DFT results

[transition-state theory on PBEsol with r²SCAN+rVV10's prefactor] Pt/Cu(100), single adatom at a close-packed step (remark: the same calculation in r2SCAN+rVV10 missed its lab check on barriers; the prefactor is assumed, and may be tenfold off): step-down rate per path via exchange with a step-edge atom at 25 °C = 260 s⁻¹, step-down rate per path via exchange with a step-edge atom at 100 °C = 27000 s⁻¹, step-down rate per path via exchange with a step-edge atom at 250 °C = 5.1e+06 s⁻¹, step-down rate per path via exchange with a step-edge atom at 400 °C = 9.5e+07 s⁻¹